Simulation summary

| Compound | Space group | Case | Theory | Remark | Result |
|---|---|---|---|---|---|
| FeSi-type AlPt | - | Mg at the Al position, 25% Mg | HSE06 | - | density of states N(E) averaged over approximately EF ± 0.4 eV 0.321 states/eV per atom |
| SrPtCuAl5 intermetallic | Imm2 | (0 1 0) face, 7.3 Å film | r2SCAN+D3(BJ)-ATM+SOC | doubtful: it includes the strain energy of another functional's geometry | E_surf 1.46 J/m² |
| BeCdSe2 | Pmc21 | (010) surface, 20.9 Å film | PBEsol | - | E_surf 0.42 J/m² |
| EuHgPb intermetallic | P6_3mc | (10-10) face, 17.2 Å film | PBEsol | - | ⟨dNN⟩ 3.068 Å; distance between the top and bottom atomic planes of the slab 16.14 Å; shortest interatomic distance d_min 2.937 Å |
| MgAu2F8 (magnesium gold fluoride) | C2/m | S at the F position (site 1 of 3), 1 in 24 | rVV10 | - | substitutional energy 3.41 eV |
| Ti2Zr2SeS7 | Cm | - | SOGGA11 | - | calculated bandgap energy 0.33 eV |
| SnHfSe3 (tin hafnium selenide) | P2_1/m | - | r2SCAN+rVV10 | - | average spacing between adjacent layers 9.473 Å |
| Sr2Cu intermetallic | C2/m | (0 1 0) face, 8.6 Å film | PBEsol | - | E_surf 0.59 J/m² |
| HfTa3Si2 (hafnium tantalum silicide) | Fmm2 | neutral missing Hf atom, 36-atom cell, from the pure elements | LDA | doubtful: it includes the strain energy of another functional's geometry | E_form 4.13 eV |
| InGa2Al5N8 (indium gallium aluminum nitride) | P3m1 | Sn at the In position, 1 in 4 | HSE06 | - | calculated width of the largest electronic gap close to EF 2.362 eV; calculated occupied-unoccupied gap 0.000 eV |
| LaAt3 | Cmcm | sheet, 1 layer | GAM | - | directional harmonic mean hole mass ⟨1/mh*⟩⁻¹ 0.363 m₀ |
| Co2NiCu intermetallic | I-4m2 | (1 0 0) face, 3.5 Å film | HSE06 | - | magnetic moment per atom 1.25 μ_B/atom |
| Nb15In | Pm-3m | neutral Nb vacancy (site 4 of 4), 32-atom cell | N12 | - | density of states N(E) averaged over approximately EF ± 0.4 eV 1.167 states/eV per atom |
| Pt2B (platinum boride) | Fddd | (0 1 0) face, 10.7 Å film | HSE06 | - | calculated bandgap energy 0.00 eV |
| Li2B2S5 | Cmcm | Ge at the B position, 1 in 8 | PBEsol | - | M_tot per cell 1 μ_B; maximum local spin moment 0.175 μ_B |
| ZrAuCuNi3 intermetallic | R3m | - | SevenNet-0 (machine-learned potential) | - | Hill shear modulus 51.58 GPa; Young's modulus (Voigt–Reuss–Hill average) 140.4 GPa; highest phonon frequency at q = 0 for the cell used in the calculation 317.4 cm^-1; mixing energy relative to ZrAuCu4 and ZrAuNi4 in the F-43m structure -13.71 meV/atom; isotropic Poisson ratio (VRH) 0.361; longitudinal acoustic velocity (polycrystalline average) 4.697 km/s |
| Zn3S2Se | P6_3mc | Ga at the Zn position (next to 3 S and 1 Se), 1 in 24 | PBEsol+D3(BJ) | doubtful: it includes the strain energy of another functional's geometry | substitutional energy 1.36 eV |
| Pd13Pt2Au18 intermetallic | P1 | close pair | r²SCAN | doubtful: it includes the strain energy of another functional's geometry | pair interaction energy E_int (negative values indicate attraction) 0.045 eV |
| Nb3W2 | C2/m | - | r²SCAN | - | density of states N(E) averaged over approximately EF ± 0.4 eV 0.817 states/eV per atom |
| SrO2 (strontium oxide) | Immm | (0 1 0) face, 10.9 Å film | PBEsol | - | E_surf 0.82 J/m² |
| LiAuS2 (lithium gold sulfide) | C2/m | (1 0 0) face, 13.4 Å film | HSEsol | - | calculated direct gap Eg,dir 1.945 eV |
| In2PSb | I-42d | (110) surface, 4.4 Å film | PBEsol | - | calculated bandgap energy 1.44 eV |
| Ti2ZnN (titanium zinc nitride) | P6_3/mmc | Cr at the Zn position, 1 in 8 | MACE-MPA-0 (machine-learned potential) | - | substitutional energy 1.34 eV |
| Ca3PBr3 | Pm-3m | Cu substituting for Ca, 16.7% Cu | LDA+U | doubtful | M_tot per cell 0.000 μ_B; maximum local spin moment 0.000 μ_B |
| Sr4CaO5 (strontium calcium oxide) | I4/m | - | PBEsol | doubtful | effective mass of electrons 0.52 m₀ |
| Y4PtIn3 intermetallic | - | (110)-cut slab, about 10 Å thick (on the ordered crystal's own axes), with Sc for the outermost Y | PBEsol | - | calculated bandgap energy 0.00 eV |
| NaLiReI6 | P312 | - | rVV10 | not the ground state | Hill shear modulus 6.01 GPa; Young's modulus (Voigt–Reuss–Hill average) 15.83 GPa; highest phonon frequency at q = 0 for the cell used in the calculation 205.9 cm^-1; maximum local spin moment 2.185 μ_B; mixing energy relative to Li2ReI6 and Na2ReI6 in the P-31m structure 3.530 meV/atom; isotropic Poisson ratio (VRH) 0.317 |
| Ta3NbW4 intermetallic | Pmmm | Ti at the Nb position, 1 in 4 | r2SCAN+rVV10 | - | density of states N(E) averaged over approximately EF ± 0.4 eV 0.773 states/eV per atom |
| BaCo2Ge2 | I4/mmm | (100) surface, 9.9 Å film | HSE06 | - | work function 3.62 eV |
| NbVMn2 | - | (110) film, about 10 Å thick, with Re for the outermost Mn | BEEF-vdW | - | density of states N(E) averaged over approximately EF ± 0.2 eV 0.824 states/eV per atom |
| CaPd4In2 intermetallic | I4/mcm | (1 0 0) face, 7.9 Å film | HISS | doubtful | density of states N(E) averaged over approximately EF ± 0.2 eV 0.335 states/eV per atom |
| B1 ZnO | - | Rh at the Zn position, 1 in 16 | r²SCAN | - | a 4.284 Å; doped-site bond distance d_avg, averaged over the 6 nearest neighbours 2.161 Å; ΔV_atom/V_atom 1.158 % |